First-principles data

* tetragonal La5 O1 Pb3 (I4/mcm): r²SCAN enthalpy of formation -1.36 eV atom⁻¹
* orthorhombic zinc monoxide (ZnO) (Cmmm): r²SCAN enthalpy of formation -1.55 eV atom⁻¹ [measured: ZnO (P63mc): formation enthalpy = -348.28 kJ/mol (298.15 K)]
* Ca3Gd9Al13Si7O44N4 (C2): r²SCAN enthalpy of formation -3.24 eV atom⁻¹
* monoclinic Al24 Pt9 Y4 (C2/m): r²SCAN enthalpy of formation -1.00 eV atom⁻¹
* orthorhombic Hf2 Lu1 N8 Ta4 (Cmcm): r²SCAN enthalpy of formation -1.61 eV atom⁻¹
* triclinic Ag1 F16 In2 Rb1 Zr2 (P-1): HSE enthalpy of formation -3.12 eV atom⁻¹
* monoclinic Cu3 Lu1 O6 (C2/m): r2SCAN+U+rVV10 enthalpy of formation -1.28 eV atom⁻¹
* triclinic Ge16 O48 Te1 Ti7 (P1): HSE enthalpy of formation -2.06 eV atom⁻¹